Relaxed structures from a DFT study of these cases:
- N on O's site with added H near the interface of amorphous Al2O3 on amorphous In3GaZn2O8
- N on O's site near the interface of amorphous Al2O3 on amorphous In3GaZn2O8

They can include metastable forms and reference structures, such as a clean host or a free molecule. Learned potentials proposed many of the starting structures, and made any amorphous part.

A periodic cell (Al52Ga10HIn30NO157Zn20, charge +2), relaxed in r2SCAN:
271
Lattice="11 0 0 0 11 0 0 0 26.1985" pbc="T T T"
O 7.54 9.469 0.243
O 0.307 10.057 0.203
In 8.225 3.487 0.432
O 5.547 7.164 0.624
In 2.565 3.743 0.659
Zn 6.918 0.223 0.806
Zn 3.575 0.345 0.762
O 9.242 5.149 0.991
Ga 5.735 5.274 1.041
In 3.469 7.456 1.075
O 1.319 7.728 1.134
In 9.396 9.107 1.077
O 5.985 3.162 1.167
O 3.864 5.214 1.42
In 0.095 6.022 1.393
Zn 0.055 2.4 1.623
O 9.189 2.208 1.733
O 3.272 9.674 1.719
O 3.297 2.026 1.922
Zn 1.338 9.713 1.937
O 1.056 3.947 2.269
O 5.869 0.087 2.448
O 9.459 7.472 2.381
O 0.872 0.786 2.596
O 8.875 10.499 2.617
Zn 8.477 5.706 2.69
In 5.327 2.099 2.814
O 6.542 5.624 2.752
O 3.984 7.269 3.135
Zn 4.161 5.193 3.413
Ga 10.342 0.095 3.55
Ga 2.354 1.531 3.489
In 4.344 9.476 3.514
Zn 8.902 2.702 3.558
O 0.594 6.492 3.582
O 0.25 9.425 3.604
O 7.176 1.959 3.938
O 9.469 4.493 3.996
Ga 10.223 7.721 4.082
O 4.721 3.526 4.238
Zn 2.343 7.128 4.226
In 7.309 10.711 4.176
O 3.628 0.402 4.258
In 0.671 4.427 4.305
O 6.175 8.954 4.28
In 6.45 6.899 4.535
O 10.069 1.498 4.683
O 2.663 5.301 4.806
O 1.792 2.559 4.924
O 8.567 7.125 4.989
O 2.997 8.722 5.16
Zn 1.23 9.479 5.303
In 6.368 2.841 5.646
O 8.886 10.187 5.628
O 6.891 4.943 5.674
O 10.904 8.071 5.851
Zn 4.363 0.471 6.037
O 6.428 0.555 6.047
In 8.983 5.006 6.019
In 3.202 3.871 6.115
O 5.188 6.879 6.216
O 0.118 4.781 6.324
In 9.233 1.022 6.58
Zn 1.231 1.594 6.588
O 4.527 2.348 6.627
O 8.229 2.939 6.8
In 8.937 8.408 6.827
O 1.311 10.648 6.784
Zn 0.434 6.541 7.004
In 3.93 8.231 7.036
Zn 5.887 5.447 7.27
O 9.377 6.412 7.608
O 4.397 10.25 7.568
O 10.735 1.709 7.801
O 2.095 2.989 7.762
O 1.85 7.726 7.794
O 7.189 8.77 7.929
In 6.479 10.787 8.039
O 4.208 4.714 8.056
Ga 0.957 9.435 8.096
O 8.368 0.621 8.544
O 10.225 9.049 8.608
In 3.994 2.571 8.671
In 7.756 2.817 8.857
O 6.836 4.83 8.925
O 5.933 1.754 9.012
In 0.378 3.162 9.07
Zn 8.602 5.7 9.197
O 4.401 7.975 9.167
O 3.216 1.006 9.731
O 9.472 3.982 9.736
Zn 2.289 7.51 9.729
O 1.787 9.651 9.749
In 6.577 8.128 9.795
In 3.948 10.072 9.763
In 4.826 5.274 9.985
O 6.085 10.146 10.249
Ga 10.158 8.136 10.253
In 9.185 0.285 10.412
Zn 1.496 0.489 10.413
O 8.516 7.246 10.385
O 1.516 3.908 10.626
O 0.539 6.991 10.592
O 10.834 1.517 10.755
O 4.434 3.336 10.756
Zn 5.857 1.838 10.98
O 7.901 1.949 10.976
O 3.219 6.336 11.016
O 6.042 6.516 11.124
O 9.824 9.576 11.382
Ga 2.826 2.96 11.641
In 9.116 3.408 11.765
In 1.455 5.589 11.924
O 3.772 9.522 11.891
O 2.094 1.341 12.12
Zn 7.889 6.722 12.231
In 4.527 7.497 12.251
Zn 5.647 10.304 12.442
O 5.393 1.162 12.682
Ga 0.408 1.554 12.82
O 8.121 4.855 12.816
O 6.268 8.53 12.769
O 2.688 4.176 13.033
O 10.668 3.247 13.141
O 10.05 0.397 13.289
Ga 9.946 9.429 13.319
O 8.804 7.894 13.472
In 2.519 9.53 13.568
O 0.324 5.867 13.675
O 0.609 8.673 13.809
O 3.326 7.529 13.868
Ga 6.117 1.814 14.232
O 5.818 3.698 14.192
Zn 4.03 4.264 14.316
O 7.913 2.369 14.389
Al 7.576 4.216 14.404
Al 10.799 4.399 14.477
O 1.238 1.526 14.602
In 7.212 8.632 14.628
N 2.091 0.357 14.687
H 3.033 0.757 14.657
O 6.493 10.611 14.692
Al 0.626 7.193 14.806
O 9.3 9.824 15.131
In 9.194 0.924 15.246
O 9.294 4.49 15.402
O 7.205 5.695 15.421
Al 3.614 7.589 15.718
O 3.136 9.338 15.677
O 4.056 5.715 15.756
O 0.88 4.21 15.867
O 1.908 6.803 15.928
O 10.255 7.194 15.945
O 5.613 7.68 15.912
O 5.329 1.529 15.981
O 3.106 3.363 16.138
Al 1.294 2.462 16.206
Al 8.769 6.207 16.228
Al 6.196 0.032 16.374
Al 2.403 5.109 16.405
Al 5.701 5.849 16.401
Al 2.009 10.473 16.427
O 10.404 2.185 16.496
Al 9.83 8.861 16.504
O 8.141 8.075 16.726
O 7.871 0.326 16.899
O 0.392 9.706 16.922
Al 4.56 2.792 16.979
O 1.984 1.12 17.066
Al 9.486 3.549 17.228
O 5.642 4.18 17.236
O 5.51 9.772 17.391
Al 6.502 8.188 17.506
O 8.781 5.195 17.714
O 7.883 2.867 17.78
O 3.786 7.67 17.787
O 6.488 6.368 18.018
Al 7.121 4.462 18.186
O 2.317 5.255 18.195
O 2.631 10.202 18.225
Al 4.094 9.302 18.338
Al 7.855 1.224 18.403
O 4.169 2.038 18.503
Al 0.858 9.633 18.686
Al 2.493 1.192 18.806
Al 2.619 6.882 18.85
O 1.406 2.67 18.851
O 10.147 3.502 18.982
O 1.276 7.975 19.111
O 6.401 0.597 19.167
O 6.778 8.527 19.249
O 10.114 9.123 19.18
Al 1.138 4.378 19.254
O 9.308 0.921 19.366
O 0.026 5.741 19.431
O 0.799 0.253 19.525
Al 10.854 1.903 19.503
Al 7.158 6.809 19.738
Al 9.375 5.036 19.834
O 7.418 4.734 19.916
Al 10.62 7.442 19.877
Al 5.027 1.552 20.013
O 8.887 6.819 19.98
O 4.479 9.342 20.124
Al 9.438 10.364 20.237
Al 6.326 9.985 20.299
O 3.375 6.716 20.449
O 3.281 0.911 20.462
O 1.842 4.327 20.942
O 5.872 6.395 20.9
O 5.868 2.829 20.997
O 7.933 10.218 21.047
O 0.392 1.941 21.249
Al 4.765 7.769 21.252
O 5.509 0.356 21.384
Al 6.083 4.634 21.358
Al 0.928 0.221 21.456
O 9.796 4.63 21.542
O 2.027 9.815 21.511
Al 3.745 10.475 21.489
O 0.089 7.455 21.586
Al 2.926 5.538 21.681
O 10.389 10.406 21.694
O 6.116 8.796 21.932
Al 1.33 3.095 22.121
O 4.324 4.587 22.232
Al 6.476 1.661 22.333
Al 1.63 8.171 22.375
Al 0.039 5.767 22.476
O 3.57 8.225 22.542
Al 7.497 9.581 22.645
O 8.138 2.294 22.68
O 7.14 4.853 22.84
O 1.809 6.325 22.786
Al 8.795 4.122 22.943
O 2.722 2.432 23.031
O 0.561 4.063 23.322
O 3.923 10.888 23.298
O 0.985 0.442 23.387
Al 10.389 10.006 23.401
O 6.955 0.079 23.537
Al 4.11 3.406 23.541
O 8.924 8.904 23.45
O 5.544 2.379 23.701
O 9.724 5.888 23.695
O 0.689 8.826 23.84
Al 2.611 0.861 23.878
O 4.942 6.409 24.105
Al 6.501 5.75 24.249
Al 4.093 7.889 24.19
Al 8.553 1.565 24.266
Al 9.187 7.377 24.399
Al 5.362 10.785 24.35
O 9.801 0.327 24.541
O 9.302 3.363 24.591
O 7.499 7.11 24.837
O 5.341 9.076 24.797
Al 0.032 3.836 24.971
O 3.979 3.374 25.32
O 2.764 8.045 25.317
Al 0.483 0.593 25.357
O 2.297 0.598 25.548
O 7.437 1.769 25.649
Al 5.658 2.566 25.605
O 6.557 4.594 25.592
Al 0.971 8.4 25.603
O 5.154 0.743 25.836
O 10.222 7.749 25.774
Al 6.507 8.21 25.823
O 0.405 2.312 25.855
O 1 4.935 25.96

A periodic cell (Al52Ga10HIn30NO157Zn20, charge +2), relaxed in r2SCAN:
271
Lattice="11 0 0 0 11 0 0 0 26.1985" pbc="T T T"
O 0.319 10.071 0.206
O 7.521 9.48 0.258
In 8.215 3.527 0.425
In 2.54 3.748 0.649
O 5.504 7.153 0.6
Zn 6.935 0.256 0.822
Zn 3.585 0.351 0.794
O 9.215 5.199 0.977
Ga 5.71 5.273 1.048
In 3.439 7.453 1.09
In 9.381 9.113 1.089
O 5.973 3.206 1.167
O 1.296 7.735 1.152
O 3.836 5.218 1.419
In 0.086 6.021 1.42
Zn 0.041 2.415 1.616
O 9.175 2.239 1.71
O 3.267 9.67 1.724
O 3.29 2.047 1.926
Zn 1.333 9.725 1.948
O 1.022 3.981 2.259
O 5.845 0.117 2.438
O 9.441 7.497 2.412
O 0.86 0.79 2.557
O 8.857 10.532 2.575
O 6.531 5.647 2.74
Zn 8.464 5.733 2.694
In 5.323 2.129 2.806
O 3.944 7.267 3.146
Zn 4.128 5.206 3.411
Ga 10.329 0.1 3.514
Ga 2.335 1.527 3.471
Zn 8.878 2.741 3.531
In 4.306 9.455 3.541
O 0.57 6.512 3.612
O 0.246 9.443 3.627
O 7.169 1.978 3.923
O 9.451 4.52 3.991
Ga 10.208 7.744 4.115
In 7.28 10.705 4.136
O 4.714 3.549 4.223
O 6.17 8.93 4.208
O 3.552 0.361 4.264
In 0.651 4.43 4.309
Zn 2.314 7.131 4.26
In 6.442 6.893 4.542
O 10.066 1.524 4.608
O 2.644 5.301 4.808
O 1.777 2.566 4.888
O 8.562 7.136 5.021
O 2.977 8.704 5.202
Zn 1.22 9.498 5.337
In 6.355 2.858 5.629
O 8.875 10.169 5.562
O 6.885 4.97 5.654
O 10.884 8.105 5.905
Zn 4.33 0.463 6.025
O 6.376 0.506 5.968
In 8.976 5.021 6.036
In 3.194 3.866 6.105
O 5.207 6.914 6.246
O 0.102 4.805 6.313
In 9.21 1.044 6.467
Zn 1.238 1.577 6.547
O 4.531 2.343 6.58
O 8.204 2.953 6.745
In 8.91 8.417 6.831
O 1.314 10.635 6.843
Zn 0.421 6.543 7.031
In 3.917 8.219 7.084
Zn 5.92 5.468 7.28
O 4.367 10.243 7.57
O 10.694 1.778 7.653
O 2.129 2.928 7.707
O 9.403 6.444 7.653
O 1.829 7.713 7.851
O 4.236 4.717 8.045
O 7.213 8.748 7.993
In 6.468 10.757 7.965
Ga 0.986 9.429 8.161
O 8.382 0.549 8.364
In 4.044 2.583 8.634
In 7.813 2.776 8.824
O 10.233 9.192 8.798
O 5.981 1.72 8.879
O 6.893 4.825 8.899
In 0.415 3.051 9.071
Zn 8.686 5.622 9.24
O 4.414 7.983 9.229
O 9.494 3.865 9.735
O 3.263 1.051 9.76
Zn 2.344 7.46 9.779
O 1.853 9.615 9.803
In 3.984 10.088 9.79
In 6.61 8.186 9.906
In 4.916 5.235 9.982
In 9.39 0.099 10.094
O 6.086 10.234 10.197
Ga 10.209 8.078 10.338
Zn 1.545 0.456 10.438
O 1.842 3.749 10.421
O 8.559 7.22 10.415
O 10.932 1.404 10.52
O 0.572 6.904 10.607
O 4.7 3.274 10.689
O 7.989 1.653 10.817
Zn 5.993 1.531 10.858
O 3.248 6.245 11.048
O 6.073 6.5 11.146
Ga 3.113 2.864 11.521
O 9.88 9.551 11.504
In 9.166 2.97 11.814
In 1.438 5.32 11.808
O 3.79 9.516 11.931
O 2.588 1.112 12.059
Zn 7.908 6.466 12.15
In 4.504 7.476 12.245
O 10.967 3.658 12.527
O 5.406 1.242 12.677
O 8.096 4.608 12.659
O 6.258 8.559 12.666
Zn 5.566 10.349 12.727
O 2.789 3.997 12.938
O 9.886 1.315 13.321
Ga 9.856 9.108 13.3
N 2.081 0.796 13.379
Ga 0.566 1.961 13.455
O 8.707 7.655 13.517
In 2.482 9.541 13.537
O 0.571 5.905 13.706
O 3.365 7.54 13.935
O 0.598 8.675 13.854
H 2.728 1.183 14.073
Ga 5.91 2.089 14.203
O 5.686 3.938 14.16
Al 10.802 4.42 14.152
Al 7.531 4.282 14.316
Zn 3.869 4.501 14.347
O 7.691 2.487 14.546
In 7.056 8.476 14.585
O 6.317 10.439 14.676
O 0.779 3.156 14.829
Al 0.672 7.197 14.854
O 9.388 9.981 14.892
O 9.356 4.616 15.106
In 9.088 1.1 15.275
O 7.199 5.761 15.375
O 2.905 9.375 15.611
Al 3.559 7.608 15.782
O 5.207 1.588 15.922
O 3.992 5.735 15.888
O 10.193 7.291 15.865
O 5.522 7.687 15.95
O 1.745 1.016 16.031
Al 8.864 6.101 16.048
O 1.853 6.796 16.061
Al 6.102 0.07 16.282
Al 9.714 8.963 16.325
O 2.939 3.463 16.359
Al 5.694 5.851 16.417
Al 1.145 2.592 16.508
Al 1.833 10.413 16.477
O 8.046 8.345 16.623
O 10.298 2.084 16.726
Al 2.306 5.151 16.684
O 7.774 0.379 16.826
Al 4.479 2.838 17.008
O 0.245 9.703 17.006
O 0.581 4.333 17.102
O 5.671 4.164 17.24
Al 9.729 3.632 17.392
O 5.442 9.852 17.375
Al 6.47 8.275 17.492
O 8.813 5.201 17.588
O 3.673 7.848 17.8
O 8 2.897 17.866
O 6.512 6.419 17.983
Al 7.194 4.449 18.146
O 2.616 10.477 18.129
Al 7.864 1.235 18.37
O 2.478 5.35 18.427
Al 4.048 9.457 18.357
O 4.128 1.978 18.512
O 1.381 2.437 18.572
Al 0.664 9.637 18.764
Al 2.624 7.005 18.946
Al 2.527 1.135 18.999
Al 1.016 4.408 19.031
O 6.42 0.616 19.189
O 10.216 3.514 19.186
O 1.26 8.066 19.195
O 6.744 8.57 19.244
O 10.038 9.128 19.342
O 9.292 0.886 19.378
Al 10.836 1.843 19.502
O 10.978 5.805 19.462
O 0.791 0.209 19.598
Al 7.131 6.835 19.706
O 7.437 4.761 19.887
Al 5.06 1.554 20.04
Al 9.366 5.068 19.959
O 8.84 6.838 20.046
Al 10.562 7.465 19.961
O 4.436 9.41 20.13
Al 6.304 10.009 20.32
Al 9.382 10.396 20.344
O 3.372 6.813 20.523
O 3.303 0.93 20.572
O 1.806 4.278 20.817
O 5.861 6.41 20.876
O 5.887 2.844 20.996
O 7.883 10.238 21.118
O 0.43 1.938 21.221
Al 6.079 4.654 21.337
Al 4.754 7.768 21.309
O 5.516 0.37 21.418
Al 0.893 0.232 21.573
O 9.773 4.665 21.63
Al 2.88 5.494 21.584
O 1.991 9.842 21.566
Al 3.733 10.447 21.585
O 0.042 7.479 21.663
O 10.335 10.465 21.796
O 6.081 8.806 21.95
Al 1.329 3.128 22.083
O 4.303 4.595 22.173
Al 6.47 1.676 22.356
Al 1.618 8.185 22.401
Al 0.031 5.783 22.535
O 3.563 8.337 22.575
O 8.133 2.296 22.705
O 1.823 6.319 22.735
Al 7.445 9.583 22.699
O 7.124 4.871 22.834
O 2.721 2.481 23.017
Al 8.761 4.113 22.984
O 0.579 4.08 23.315
O 0.999 0.508 23.441
O 3.922 10.943 23.352
Al 4.104 3.455 23.523
O 8.871 8.886 23.491
Al 10.322 9.97 23.473
O 6.94 0.092 23.585
O 5.538 2.424 23.701
O 9.743 5.883 23.784
Al 2.626 0.946 23.922
O 0.673 8.844 23.869
O 4.926 6.443 24.022
Al 6.471 5.768 24.239
Al 4.079 7.917 24.208
Al 8.546 1.563 24.294
Al 5.351 10.812 24.402
Al 9.158 7.365 24.45
O 9.79 0.324 24.582
O 9.302 3.364 24.603
O 5.328 9.095 24.822
O 7.468 7.108 24.865
Al 0.031 3.866 24.964
O 3.96 3.405 25.306
O 2.744 8.038 25.327
Al 0.497 0.613 25.365
O 2.309 0.647 25.587
Al 5.647 2.612 25.601
O 6.52 4.597 25.566
Al 0.958 8.416 25.63
O 7.425 1.797 25.662
O 10.201 7.781 25.798
O 5.148 0.789 25.862
O 0.41 2.342 25.85
Al 6.487 8.222 25.852
O 0.99 4.967 25.956

A periodic cell (Al52Ga10HIn30NO157Zn20, charge +1, net moment 1 μB), relaxed in r2SCAN:
271
Lattice="11 0 0 0 11 0 0 0 26.1985" pbc="T T T"
O 7.533 9.476 0.247
O 0.33 10.073 0.21
In 8.252 3.514 0.389
In 2.553 3.757 0.634
O 5.552 7.165 0.644
Zn 6.92 0.239 0.794
Zn 3.595 0.343 0.763
O 9.216 5.183 1.025
Ga 5.732 5.27 1.049
In 3.473 7.457 1.101
In 9.394 9.123 1.066
O 5.974 3.199 1.157
O 1.321 7.74 1.163
O 3.853 5.223 1.423
In 0.075 6.049 1.398
Zn 0.055 2.43 1.613
O 9.19 2.242 1.718
O 3.27 9.683 1.735
O 3.298 2.043 1.908
Zn 1.335 9.714 1.953
O 1.049 3.977 2.271
O 5.852 0.11 2.43
O 9.423 7.509 2.405
O 0.866 0.8 2.567
O 8.854 10.532 2.564
Zn 8.45 5.735 2.721
In 5.33 2.126 2.791
O 6.515 5.628 2.773
O 3.932 7.274 3.176
Zn 4.111 5.189 3.417
Ga 10.329 0.101 3.492
Ga 2.347 1.55 3.457
Zn 8.881 2.728 3.535
O 0.555 6.523 3.607
O 0.239 9.446 3.629
In 4.268 9.467 3.563
O 7.165 1.977 3.934
O 9.443 4.504 4.021
Ga 10.179 7.749 4.104
In 7.259 10.691 4.109
O 4.699 3.525 4.218
O 3.573 0.398 4.269
In 0.644 4.457 4.3
Zn 2.296 7.137 4.278
O 6.117 8.942 4.268
O 10.052 1.486 4.635
In 6.391 6.889 4.56
O 2.641 5.299 4.823
O 1.771 2.585 4.878
O 8.521 7.109 5.003
O 2.903 8.751 5.216
Zn 1.139 9.507 5.393
O 8.829 10.114 5.527
In 6.324 2.885 5.623
O 6.848 4.979 5.703
O 10.828 8.09 5.888
Zn 4.356 0.506 6.026
O 6.42 0.539 6.003
In 8.96 5.014 6.05
In 3.146 3.88 6.168
O 5.104 6.883 6.236
O 0.119 4.837 6.317
In 9.078 0.98 6.432
Zn 1.119 1.628 6.464
O 4.515 2.372 6.615
O 8.188 2.958 6.743
In 8.863 8.391 6.832
O 0.973 10.727 6.853
Zn 0.389 6.576 7.062
In 3.878 8.258 7.087
Zn 5.837 5.474 7.315
O 10.533 2.167 7.414
O 4.308 10.294 7.562
O 2.071 2.798 7.725
O 9.364 6.423 7.655
O 1.762 7.806 7.839
O 7.14 8.725 7.94
In 6.437 10.754 8.005
O 4.134 4.693 8.055
Ga 0.888 9.505 8.22
O 8.383 0.558 8.369
In 3.991 2.531 8.688
In 7.774 2.776 8.845
O 10.138 9.157 8.775
O 5.956 1.713 8.907
O 6.809 4.819 8.897
In 0.387 3.109 9.126
Zn 8.616 5.597 9.243
O 4.376 8.011 9.183
O 9.437 3.852 9.697
Zn 2.239 7.538 9.788
O 1.812 9.651 9.817
In 3.968 10.067 9.844
O 3.317 1.03 9.943
In 6.546 8.142 9.867
In 4.757 5.23 10.027
O 10.942 1.252 10.09
In 9.266 0.081 10.186
O 6.093 10.189 10.16
Ga 10.115 8.055 10.313
O 1.857 3.841 10.36
O 8.47 7.195 10.394
Zn 1.573 0.466 10.629
O 0.489 6.913 10.573
O 4.614 3.266 10.694
Zn 5.932 1.612 10.901
O 7.961 1.676 10.852
O 3.166 6.367 11.025
O 5.973 6.5 11.123
O 9.811 9.508 11.506
Ga 2.996 2.882 11.578
In 1.392 5.391 11.848
In 9.137 3.01 11.896
O 3.732 9.534 11.983
Zn 7.798 6.422 12.133
O 2.072 1.429 12.238
In 4.465 7.479 12.298
O 10.819 4.025 12.366
O 7.865 4.562 12.571
O 5.303 1.226 12.665
O 6.233 8.554 12.678
O 2.915 4.214 12.83
Zn 5.508 10.338 12.788
O 9.981 1.448 13.227
Ga 9.872 8.911 13.273
Ga 0.814 1.495 13.547
O 8.656 7.542 13.505
In 2.447 9.472 13.637
O 0.585 8.354 13.693
O 0.863 5.691 13.986
O 3.378 7.547 14.005
Al 10.919 4.25 14.101
Ga 5.863 2.057 14.184
O 5.641 3.899 14.238
Al 7.477 4.242 14.268
O 7.678 2.433 14.405
Zn 3.818 4.513 14.402
H 0.325 10.449 14.539
N 1.212 10.946 14.535
In 7.085 8.495 14.59
O 0.929 2.938 14.679
O 6.346 10.465 14.655
O 9.451 9.937 14.8
O 9.395 4.525 14.946
Al 0.72 7.101 14.942
In 9.108 1.106 15.175
O 7.24 5.728 15.338
O 3.089 9.41 15.729
O 5.228 1.581 15.91
O 4.028 5.797 15.921
Al 8.945 5.972 15.916
O 10.176 7.266 15.851
Al 3.62 7.657 15.863
O 5.596 7.703 15.952
O 1.893 6.902 16.21
Al 6.129 0.073 16.277
O 2.999 3.551 16.252
Al 9.749 8.973 16.319
Al 1.854 10.544 16.314
Al 1.207 2.664 16.433
Al 5.747 5.877 16.405
O 10.371 2.091 16.626
O 8.053 8.511 16.61
Al 2.349 5.213 16.699
O 7.815 0.418 16.767
O 2.055 1.19 16.88
Al 4.528 2.887 16.939
O 0.279 9.73 16.941
O 0.634 4.318 17.028
O 5.727 4.197 17.21
Al 9.769 3.583 17.404
O 5.482 9.871 17.396
O 8.871 5.161 17.488
Al 6.522 8.303 17.496
O 8.029 2.892 17.822
O 3.829 7.775 17.87
O 6.61 6.435 17.962
Al 7.256 4.467 18.105
O 2.57 10.292 18.206
Al 7.901 1.236 18.335
Al 4.068 9.431 18.346
O 4.197 2.068 18.445
O 2.526 5.324 18.45
Al 2.534 1.182 18.715
Al 0.807 9.643 18.684
O 1.412 2.598 18.852
Al 2.688 6.984 18.958
Al 1.093 4.392 19.097
O 6.454 0.632 19.163
O 10.173 3.51 19.19
O 1.309 8.027 19.172
O 6.806 8.579 19.249
O 10.123 9.113 19.274
O 9.312 0.903 19.358
O 0.014 5.774 19.444
O 0.762 0.225 19.578
Al 10.868 1.874 19.564
Al 7.192 6.843 19.69
O 7.481 4.774 19.86
Al 10.641 7.461 19.914
Al 5.062 1.588 19.959
Al 9.411 5.062 19.97
O 8.901 6.835 20.042
O 4.505 9.402 20.139
Al 6.356 10.035 20.291
Al 9.455 10.377 20.267
O 3.34 0.923 20.393
O 3.404 6.813 20.555
O 1.81 4.348 20.913
O 5.907 6.433 20.869
O 5.889 2.881 20.959
O 7.946 10.247 21.077
O 0.403 1.924 21.302
Al 6.109 4.68 21.315
Al 4.797 7.808 21.295
O 5.548 0.411 21.389
Al 0.921 0.21 21.479
Al 3.772 10.53 21.48
O 9.813 4.655 21.645
O 0.129 7.451 21.628
O 2.06 9.857 21.559
Al 2.917 5.532 21.655
O 10.382 10.417 21.749
O 6.134 8.828 21.974
Al 1.35 3.121 22.094
O 4.338 4.609 22.213
Al 6.474 1.728 22.291
Al 1.676 8.178 22.396
Al 0.09 5.777 22.537
O 3.597 8.287 22.591
O 8.14 2.297 22.689
Al 7.53 9.593 22.66
O 7.156 4.871 22.827
O 1.863 6.331 22.822
O 2.741 2.426 23.003
Al 8.785 4.088 22.976
O 0.624 4.069 23.342
O 3.958 10.932 23.298
O 0.985 0.433 23.447
Al 10.414 10.003 23.442
Al 4.113 3.423 23.513
O 8.943 8.904 23.484
O 7.015 0.096 23.588
O 5.561 2.41 23.688
O 9.805 5.899 23.789
Al 2.624 0.874 23.884
O 0.713 8.818 23.869
O 4.965 6.435 24.115
Al 6.516 5.761 24.239
Al 4.103 7.907 24.216
Al 8.479 1.465 24.251
Al 9.21 7.383 24.43
Al 5.385 10.802 24.351
O 9.796 0.32 24.58
O 9.309 3.37 24.603
O 5.344 9.099 24.827
O 7.516 7.111 24.856
Al 0.035 3.865 24.963
O 3.979 3.4 25.299
Al 0.5 0.617 25.358
O 2.781 8.05 25.355
O 2.321 0.629 25.562
Al 5.66 2.599 25.592
O 6.562 4.598 25.577
Al 0.989 8.413 25.626
O 7.43 1.786 25.662
O 5.162 0.77 25.831
O 10.233 7.765 25.814
Al 6.508 8.209 25.832
O 0.432 2.343 25.858
O 0.987 4.965 25.972
